Crystal & Space group & System & Theory & Remark & Result \\
\hline
Ge$_2$In$_6$O$_9$Pt & Fm-3m, no. 225 & +1.5% biaxial strain in (001), no Poisson relaxation & DFT (PBE) & - & nearest-neighbor distance averaged over all atoms 2.070 angstrom; minimum first-shell distance around O 1.790 angstrom; maximum first-shell O–neighbour separation r$_{max}$ 2.682 angstrom \\
CoCu & R-3m, no. 166 & - & revPBE & - & volume per atom 11.8 Å³ per atom \\
GaInN$_2$ & R3m, no. 160 & +1.5% biaxial strain parallel to (0001) & GFN1-xTB (tight binding) & - & strain energy per atom 3.381 meV atom⁻¹; avg. in-plane stress (+ = tension) 2.321 GPa \\
BaLaO$_6$RuSr & R3, no. 146 & -3% biaxial strain parallel to (0001) & DFT (PBE) & - & volume per atom 15.6 Å³ per atom \\
AlGa$_3$In$_2$N$_6$ & Pm, no. 6 & -0.75% biaxial strain parallel to (001) & DFT (PBE) & - & volume per atom 12.8 Å³ per atom \\
Ga$_4$Se$_3$Te & P3m1, no. 156 & - & PET-OMat-S+D3(BJ) (machine-learned potential) & - & arithmetic mean of the Voigt and Reuss shear moduli 17.83 GPa; Hill-averaged Young's modulus 44.65 GPa; single-crystal elastic constant C11 84.52 GPa; single-crystal elastic constant C12 24.38 GPa; single-crystal elastic constant C13 11.00 GPa; single-crystal elastic constant C33 36.22 GPa \\
BrPPd & P2$_1$2$_1$2$_1$, no. 19 & -1% biaxial strain parallel to (100) & DFT (PBE) & - & volume per atom 21.5 Å³ per atom \\
FeIP & Pmn2$_1$, no. 31 & - & DFT (PBEsol) & - & arithmetic mean of the Voigt and Reuss shear moduli 68.29 GPa; Hill-averaged Young's modulus 167.9 GPa; Poisson's ratio from the Hill-averaged bulk and shear moduli 0.229; isotropic aggregate V$_P$ 5.389 km/s; speed of sound (shear waves, polycrystal) 3.193 km/s \\
GaSe & - & ultrathin sheet & PET-OMAD-S (machine-learned potential) & - & softest optical mode frequency at q = 0 (negative if unstable) 48.97 cm-1 \\
C$_2$GeSi$_2$Sn & Cm, no. 8 & +1.5% biaxial strain in (100), no Poisson relaxation & DFT-LDA & - & near-Fermi-level density of states (DOS, window half-width ≈ 0.2 eV) 0.086 states/eV per atom; strain energy per atom 6.607 meV atom⁻¹; avg. in-plane stress (+ = tension) 4.695 GPa \\
C$_2$Cs$_2$Pt & P-3m1, no. 164 & - & DFT (PBE) & doubtful & harmonic average of the effective mass of holes over crystal directions 0.385 m0 \\
HfMgO$_6$SrTi & F-43m, no. 216 & - & MACE-MPA-0+D3(BJ) (machine-learned potential) & - & volume per atom 12.5 Å³ per atom \\